DFT results

DFT-HSE06 predicts that the (100) surface of half-Heusler TiPtGe [F-43m] (ending in Pt over TiGe, from the bulk band edges) has an ionization potential of 5.29 eV.

DFT-HSE06 predicts that a (001)-oriented surface of Ni3Mo2O8(SeO3) [P-1, triclinic] (top layer O, then 2 O, from the bulk band edges) has an ionization potential of 7.90 eV.

DFT-r2SCAN predicts that the (100) Sr2ZnHfS5 surface [Cmc21, orthorhombic] (top layer Sr2ZnHfS5, then Sr2ZnHfS5, from the bulk band edges) has an ionization potential of 5.26 eV.

DFT-r2SCAN gives the (100) GaVO4 surface [I-4, tetragonal] (top layer O, then O and GaV, from the bulk band edges) an ionization potential of 9.01 eV.

DFT-r2SCAN gives the (10-10) Dy3CuGeS7 surface [P63, hexagonal] (top layer S, then S and Dy, from the bulk band edges) (remark: 4f levels left out) an ionization potential of 5.82 eV.

DFT-HSE06 gives the (100) orthorhombic GdAlO3 surface (top layer 2 O, then Gd, Al2O2, Gd, 2 O, 2 O, Gd and Al2O, from the bulk band edges) an ionization potential of 7.73 eV.

DFT-r2SCAN gives the (120) surface of PbAl2O4 [Ama2] (ending in half a plane of O over O and Al, from the bulk band edges) an ionization potential of 6.88 eV.

DFT-HSE06 predicts that the (001) surface of MgCdSi2P4 [I-4] (ending in half a plane of CdSi over 2 P, from the bulk band edges) has an ionization potential of 5.41 eV.

r2SCAN+U+rVV10 gives the (20-1) surface of CsTiBr3 [C2/m] (ending in half a plane of Br over Ti, from the bulk band edges) an ionization potential of 5.38 eV.

DFT-HSE06 gives the (100) surface of Sr2GaAsSe5 [Cmc21] (ending in Sr2GaAsSe5 over Sr2GaAsSe5, from the bulk band edges) an ionization potential of 4.90 eV.

r2SCAN+rVV10 predicts that the (010) Sr5SeS4 surface [C2/m, monoclinic] (top layer Sr5SeS4, then Sr5SeS4, from the bulk band edges) has an ionization potential of 4.86 eV.

DFT-HSE06 gives the (60-1) SrBi2O4 surface [C2/m, monoclinic] (top layer Bi, then O (out of 4 O), a half-occupied layer of O, Bi, Sr, Bi, a half-occupied layer of O, 3 O (out of 4 O), Bi and Sr, from the bulk band edges) an ionization potential of 5.53 eV.